polar o-HfO2 with 6.25% of the cations replaced by Gd and 1.56% of the O sites left vacant as compensation, (001)-oriented film at +3% biaxial strain, single Hf30Gd2O63 special quasirandom structure
functional: r2SCAN+rVV10
average Bader charge of Gd: 2.21 e
average Bader charge of Hf: 2.73 e
average Bader charge of O: -1.37 e

gadolinium-doped tetragonal Hf0.5Zr0.5O2 (space group P42/nmc) with Gd on 6.25% of its cation sites and compensating vacancies on 1.56% of its O sites, in-plane lattice fixed to the polar phase's (001) plane at -3% biaxial strain, most stable orientation of this phase, one Hf15Zr15Gd2O63 special quasirandom structure
functional: r2SCAN+rVV10
average Bader charge of Gd: 2.22 e
average Bader charge of Hf: 2.72 e
average Bader charge of Zr: 2.70 e
average Bader charge of O: -1.36 e

polar o-ZrO2 with 6.25% of the cations replaced by Gd and 1.56% of the O sites left vacant as compensation, in-plane lattice fixed to the polar phase's (001) plane at -3% biaxial strain, most stable orientation of this phase, one Zr30Gd2O63 special quasirandom structure
functional: r2SCAN+rVV10
average Bader charge of Gd: 2.20 e
average Bader charge of Zr: 2.68 e
average Bader charge of O: -1.35 e

monoclinic (P21/c) HfO2 where Gd and Ti occupy 6.25% and 3.12% of the cation sites and compensating vacancies occupy 1.56% of the O sites, σ = 0, single SQS configuration, Hf29Gd2TiO63
functional: r2SCAN+rVV10
average Bader charge of Gd: 2.20 e
average Bader charge of Hf: 2.72 e
average Bader charge of Ti: 2.31 e
average Bader charge of O: -1.36 e